Computed values

Compound; Symmetry; System; Method; Result
cubic TaC (tantalum carbide); Fm-3m; vanadium atom occupying a Ta lattice site; PBEsol on r²SCAN geometries; μ(V) 0 μ_B
cubic WN (tungsten mononitride); Pm-3m; interstitial vanadium diffusion; optB86b-vdW on r²SCAN geometries; μ(V) in the lowest-energy state 0 μ_B